Simulation summary

When hcp tantalum is calculated with PET-OMat-S (machine-learned potential), the total-energy difference E − E_P42/mnm is 260.9 meV/atom.